- Rh5B4 (P63/mmc): GGA-PBEsol (remark: doubtful) mean density of states in a window of roughly ±0.4 eV centred on EF 0.324 states/eV per atom
- MgMn6Sn6 (P6/mmm): r²SCAN (remark: doubtful: the average over energy may be far from the value at the Fermi level itself, and can even change the other way) mean density of states in a window of roughly ±0.4 eV centred on EF 0.520 states/eV per atom, near-EF spin polarization -10.68 %
- AuSb2GaTe5 (P-3m1), +3% shear, axes [0001] and [1-100]: DFT-LDA mean density of states in a window of roughly ±0.4 eV centred on EF 0.479 states/eV per atom
- HfTiV2O8 (C222): GGA-PBE mean density of states in a window of roughly ±0.4 eV centred on EF 0.420 states/eV per atom, near-EF spin polarization 94.43 %, maximum spin magnetic moment on a single atom 0.987 Bohr magnetons